Simulation summary

We ran AM05 on YLa3O in No. 221 (2 GPa) and found that its lowest zone-centre optic mode frequency (negative when imaginary) is 91.67 cm^-1.
We ran r2SCAN on CaF2-type CoSi2 (applied [110]–[001] shear of +4.5%) and found that its lowest zone-centre optic mode frequency (negative when imaginary) is 327.0 cm^-1.
When Al4In2N5P in No. 156 is calculated with PET-OMat-S (machine-learned potential), the lowest zone-centre optic mode frequency (negative when imaginary) is 50.66 cm^-1.
When SnMn2S4 in No. 65 is calculated with MACE-MPA-0 (machine-learned potential), the lowest zone-centre optic mode frequency (negative when imaginary) is 70.84 cm^-1.